BaRh2In intermetallic, film with its surfaces parallel to the (10-10) planes, about 12 Å thick (on the ordered crystal's own axes), with Cu for the outermost Rh by r²SCAN -> work function 3.28 eV
Fe5CoNi4 intermetallic (P4/m, tetragonal), (101) slab, 8.9 Å film by HISS -> work function 3.66 eV
tantalum rhodium phosphide TaRhP (Pnma, orthorhombic), (001) slab, 7.1 Å film by HSE (remark: doubtful) -> work function 4.16 eV
ordered Sr2.5Ca0.5Zn2 (110) surface (P4/mmm, tetragonal), 8.2 Å film by GGA-PBEsol -> work function 2.76 eV
lanthanum nickel silicide LaNi2Si2 (P4/nmm, tetragonal), (100) slab, 8.1 Å film by r²SCAN -> work function 3.79 eV
Zr6Ru5Pd intermetallic (Immm, orthorhombic), (001) slab, 20.7 Å film by HSE -> work function 4.14 eV
TaNi2Ga (Fm-3m), (110) surface, 6.3 Å film by r²SCAN+rVV10 -> work function 4.62 eV
scandium manganese carbide Sc2MnC2 (C2/m, monoclinic), (001) slab, 10.8 Å film by r²SCAN -> work function 3.08 eV
LaAu2 intermetallic, film with its surfaces parallel to the (110) planes, about 8 Å thick, with Cu for the outermost Au by BLYP -> work function 2.62 eV
In5N2P2Sb (100) surface (I-4m2, tetragonal), 7.8 Å film by vdW-DF3-opt2 -> work function 4.37 eV
ZrAuIn, (10-10) film, about 12 Å thick (on the ordered crystal's own axes), with Cu for the outermost Au by HSE -> work function 3.76 eV
Ir3Co intermetallic (Imm2, orthorhombic), (100) slab, 8.1 Å film by GGA-PBEsol -> work function 4.97 eV
Mg2LaPd2 (I4/mmm), (100) surface, 6.2 Å film by GGA-PBEsol -> work function 3.65 eV
ordered Ga2S1.5Te1.5 (Cm, monoclinic), isolated sheet, 2 layers by rVV10 (remark: doubtful) -> work function 5.00 eV
zirconium oxide Zr3O, film with its surfaces parallel to the (11-20) planes, about 11 Å thick by GGA-PBEsol -> work function 3.38 eV
Mn3ReO6 (P21/c), (010) surface, 7.8 Å film by r²SCAN (remark: not the ground state; doubtful) -> work function 4.20 eV
Hf3RhPd2Al3 intermetallic (P-62m, hexagonal), (10-10) slab, 6.2 Å film by GGA-PBEsol -> work function 3.83 eV
TaCu2Al (P4/mmm), (110) surface, 6.1 Å film by GGA-PBEsol -> work function 4.45 eV
AgCu9 (C2/m), (010) surface, 5.4 Å film by GGA-PBEsol -> work function 4.70 eV
Ca2Zn3Al intermetallic (P63/mmc, hexagonal), (10-10) slab, 14.5 Å film by LDA -> work function 1.90 eV
zirconium niobium carbide Zr4NbC4, film with its surfaces parallel to the (001) planes, about 9 Å thick (on the ordered crystal's own axes) by vdW-DF3-opt1 -> work function 3.76 eV
tantalum nickel phosphide TaNiP (Pnma, orthorhombic), (010) slab, 3.6 Å film by r²SCAN -> work function 4.57 eV
calcium scandium selenide CaScSe2 (R-3m, rhombohedral), (10-10) slab, 4.5 Å film by HSE -> work function 2.89 eV
SrCuPtGe2 (I-4m2), (100) surface, 10.7 Å film by r²SCAN+SOC -> work function 3.80 eV
MgRh2Al intermetallic (P4/mmm, tetragonal), (110) slab, 10.6 Å film by vdW-DF3-opt1 -> work function 4.63 eV
SrIr2In2 (P4/nmm), (100) surface, 4.5 Å film by TASK -> work function 2.70 eV
Sc5As4Se (I4/m), (110) surface, 12.1 Å film by r²SCAN -> work function 3.78 eV
Mg8Ga intermetallic (I4/mmm, tetragonal), (001) slab, 8.8 Å film by r²SCAN+D3(BJ) -> work function 3.68 eV
Co3Al4 intermetallic (R-3m, rhombohedral), (10-11) slab, 6.8 Å film by r²SCAN+rVV10 -> work function 4.12 eV
Pd3Ag4 intermetallic (Immm, orthorhombic), (100) slab, 5.6 Å film by GGA-PBEsol -> work function 4.71 eV
Sc2NO (001) surface (C2/c, monoclinic), 11.1 Å film by r²SCAN+D3(BJ) -> work function 1.63 eV
Y2ScIn2 intermetallic (P4/mbm, tetragonal), (100) slab, 11.7 Å film by GGA-PBEsol -> work function 3.36 eV